DFT results

Ti2PtAl3 [P63/mmc], (10-10) surface, 4.5 Å film by HSE06 hybrid DFT -> density of states N(E) averaged over approximately EF ± 0.2 eV 0.340 states/eV per atom, spin polarization around the Fermi energy -23.66 %, maximum spin magnetic moment on a single atom 1.077 μ_B
Ti3NbFe2 [P4/mmm], (110) surface, 8.3 Å film by HSE06 hybrid DFT -> density of states N(E) averaged over approximately EF ± 0.2 eV 0.643 states/eV per atom
Heusler ScPd2Ga, (110) surface, 20.0 Å film by r2SCAN-L -> density of states N(E) averaged over approximately EF ± 0.2 eV 0.533 states/eV per atom
Ti3Te, (111) film, about 7 Å thick, with Zr for the outermost Ti by MS1 -> density of states N(E) averaged over approximately EF ± 0.2 eV 0.987 states/eV per atom
MnAu6Ag2 [C2/m], (001) surface, 16.4 Å film by r2SCAN+rVV10 -> density of states N(E) averaged over approximately EF ± 0.2 eV 0.318 states/eV per atom, spin polarization around the Fermi energy -12.83 %, maximum spin magnetic moment on a single atom 4.432 μ_B
SrLaGe4 [I-4m2], (100) surface, 4.5 Å film by HSE06 hybrid DFT -> density of states N(E) averaged over approximately EF ± 0.2 eV 0.462 states/eV per atom
Ta2Nb4CN5 [C2/m], (100) surface, 5.6 Å film by HSE06 hybrid DFT -> density of states N(E) averaged over approximately EF ± 0.2 eV 0.311 states/eV per atom
Pd3Au [I4/mmm], (100) surface, 3.9 Å film by v2-sregTM -> density of states N(E) averaged over approximately EF ± 0.2 eV 1.907 states/eV per atom
NbPt2 [Immm], (100) surface, 4.2 Å film by HSE06 hybrid DFT -> density of states N(E) averaged over approximately EF ± 0.2 eV 0.850 states/eV per atom
Cu4Al [I4/m], (101) surface, 9.2 Å film by HSE06 hybrid DFT -> density of states N(E) averaged over approximately EF ± 0.2 eV 0.222 states/eV per atom
NbNi2Si2 [I4/mmm], (100) surface, 3.6 Å film by r2SCAN meta-GGA -> density of states N(E) averaged over approximately EF ± 0.2 eV 0.936 states/eV per atom
Ag3Al [P-6m2] by BLYP -> density of states N(E) averaged over approximately EF ± 0.2 eV 0.199 states/eV per atom
BiSb2Te4 [R-3m], sheet, 2 layers by r2SCAN meta-GGA -> density of states N(E) averaged over approximately EF ± 0.2 eV 0.415 states/eV per atom
Ta2PtPd4 [C2/m], (100) surface, 8.9 Å film by HSE06 hybrid DFT -> density of states N(E) averaged over approximately EF ± 0.2 eV 0.461 states/eV per atom
HfMo2N3 [P6_322], (10-10) surface, 13.0 Å film by r2SCAN meta-GGA -> density of states N(E) averaged over approximately EF ± 0.2 eV 0.348 states/eV per atom
CuInSn [P4_2/mmc], (101) surface, 14.6 Å film by DFT (PBEsol) (remark: doubtful) -> density of states N(E) averaged over approximately EF ± 0.2 eV 0.374 states/eV per atom
TaIr, (101) surface slab, about 11 Å thick ({210} on the underlying cubic axes), with Pd for the outermost Ir by LDA+SOC -> density of states N(E) averaged over approximately EF ± 0.2 eV 0.899 states/eV per atom
TaCo4Al5 [P4/mmm] by DFT (PBEsol) -> density of states N(E) averaged over approximately EF ± 0.2 eV 0.488 states/eV per atom, Hill shear modulus 113.5 GPa, Young's modulus E in the Hill approximation 282.9 GPa, elastic tensor component C11 323.9 GPa, elastic tensor component C12 112.3 GPa, elastic tensor component C13 133.0 GPa
Y2RuNi [P4/mmm], (110) surface, 9.5 Å film by DFT (PBEsol) (remark: doubtful) -> density of states N(E) averaged over approximately EF ± 0.2 eV 0.820 states/eV per atom
MgZrCo2 [Fm-3m], (110) surface, 6.5 Å film by DFT (PBEsol) -> density of states N(E) averaged over approximately EF ± 0.2 eV 0.840 states/eV per atom
AgCu4Zn5 [P4/mmm], (101) surface, 11.2 Å film by r2SCAN meta-GGA -> density of states N(E) averaged over approximately EF ± 0.2 eV 0.262 states/eV per atom
CaBe2Ge2-type SrPd2Sb2, (100) surface, 11.6 Å film by HSEsol -> density of states N(E) averaged over approximately EF ± 0.2 eV 0.366 states/eV per atom
CrTiSiN [R3m], (11-20) surface, 8.7 Å film by r2SCAN+rVV10 -> density of states N(E) averaged over approximately EF ± 0.2 eV 0.490 states/eV per atom, spin polarization around the Fermi energy 5.94 %, maximum spin magnetic moment on a single atom 2.842 μ_B
MnPt2Sn4 [R-3m], (0001) surface, 9.1 Å film by DFT-LDA -> density of states N(E) averaged over approximately EF ± 0.2 eV 0.414 states/eV per atom, spin polarization around the Fermi energy 30.06 %, maximum spin magnetic moment on a single atom 3.775 μ_B
CaAu4Cd2 [I4/mmm] by DFT (PBEsol) -> density of states N(E) averaged over approximately EF ± 0.2 eV 0.273 states/eV per atom
Hf3Fe2Cu [P4/mmm], (110) surface, 6.6 Å film by DFT (PBEsol) -> density of states N(E) averaged over approximately EF ± 0.2 eV 0.870 states/eV per atom
TaCu2Zn3 [P4/mmm], (110) surface, 4.0 Å film by HSE06 hybrid DFT (remark: doubtful) -> density of states N(E) averaged over approximately EF ± 0.2 eV 0.369 states/eV per atom
Ni2AgIn [P-3m1], (10-10) surface, 5.8 Å film by DFT (PBEsol) -> density of states N(E) averaged over approximately EF ± 0.2 eV 1.023 states/eV per atom
TiMo2Al [F-43m] by r2SCAN meta-GGA -> density of states N(E) averaged over approximately EF ± 0.2 eV 1.029 states/eV per atom, avg. Fermi velocity vF 2.547 10⁵ m/s
Y5Ru4Ni [P4/mmm], (110) surface, 9.5 Å film by r2SCAN meta-GGA (remark: doubtful) -> density of states N(E) averaged over approximately EF ± 0.2 eV 0.878 states/eV per atom
Pd6CuZn2 [Fmmm] by vdW-DF-cx -> density of states N(E) averaged over approximately EF ± 0.2 eV 0.487 states/eV per atom
La5IrGa2 [Pbam], (010) surface, 12.1 Å film by r2SCAN meta-GGA -> density of states N(E) averaged over approximately EF ± 0.2 eV 1.006 states/eV per atom